Calculated properties

With PBEsol, we obtain for Mg$_2$SrPAs in P3m1, no. 156 an elastic Debye temperature of 391.8 K.